First-principles data

Calculations on S substituting for As (site 1 of 4) in rhombohedral Al4 As4 Cd1 Se1 [R3m, #160] (on 1 of 16 sublattice sites) with r2SCAN yield a substitution energy E$_{sub}$ of 0.4 eV. With r2SCAN, we obtain for Ga substituting for Zn (8-fold site) in rhombohedral Ca4 Sn1 Zn3 [R-3m, #166] (on 1 of 12 sublattice sites) a substitution energy E$_{sub}$ of -0.7 eV. Calculations on Fe substituting for Ga (next to 3 As and 1 P) in monoclinic ordered Ga$_{0.6}$Al$_{0.4}$P$_{0.4}$As$_{0.6}$ [C2, #5] (on 1 of 9 sublattice sites) with HSE06 yield a substitution energy E$_{sub}$ of 1.4 eV. Calculations on Y substituting for Sc (next to 1 Fe, 6 Sc and 7 Zn) in monoclinic Fe1 Sc6 Zn5 [C2/m, #12] (on 1 of 12 sublattice sites) with WC (remark: doubtful: it includes the strain energy of another functional's geometry) yield a substitution energy E$_{sub}$ of 0.3 eV. Calculations on Zr substituting for Hf (14-fold site) in Hf4O [Pm-3m] (1 in 32) with r2SCAN yield a substitution energy E$_{sub}$ of -0.1 eV. With PBEsol, we obtain for Li substituting for Zn (site 5 of 7) in triclinic Hf1 Mg1 Zn11 [P-1, #2] (on 1 of 22 sublattice sites) a substitution energy E$_{sub}$ of -0.2 eV. With TM, we obtain for Si substituting for As (site 1 of 2) in orthorhombic ordered Ga$_{0.5}$Al$_{0.5}$P$_{0.25}$As$_{0.75}$ [Fmm2, #42] (on 1 of 12 sublattice sites) (remark: doubtful: it includes the strain energy of another functional's geometry) a substitution energy E$_{sub}$ of 1.9 eV. Calculations on I substituting for Te (site 6 of 7) in Mo3VSeTe7 [P3m1] (1 in 21) with r2SCAN (remark: doubtful: it includes the strain energy of another functional's geometry) yield a substitution energy E$_{sub}$ of 0.0 eV. Calculations on In substituting for Pd (next to 8 Pd and 4 Sc) in tetragonal La1 Pd6 Sc1 [P4/mmm, #123] (on 1 of 24 sublattice sites) with HSE06 (remark: doubtful: it includes the strain energy of another functional's geometry) yield a substitution energy E$_{sub}$ of -0.8 eV. Calculations on In substituting for Sn in hexagonal Ir1 Sn2 Zr6 [P-62m, #189] (on 1 of 6 sublattice sites) with MACE-MPA-0 (machine-learned potential) yield a substitution energy E$_{sub}$ of 0.8 eV. With SevenNet-0+D3(BJ) (machine-learned potential), we obtain for Te substituting for S (site 2 of 3) in In2S3 [P1] (1 in 21) (remark: doubtful: this method may have relaxed the cell to another structure than the given one) a substitution energy E$_{sub}$ of 0.8 eV. With r2SCAN, we obtain for S substituting for B in tetragonal B2 C1 Rh2 Th1 [I4/mmm, #139] (on 1 of 10 sublattice sites) a substitution energy E$_{sub}$ of 1.4 eV.